formula, space group, system, theory, result
monoclinic Sc10Pt4Cu3Ag3Sn6Sb4, "P2, #3", neutral Ag vacancy (V_Ag), r²SCAN, net magnetic moment of the vacancy supercell relative to the pristine supercell 0.00 μ_B
monoclinic InVO2, "C2/m, #12", -, r²SCAN, K_0 129 GPa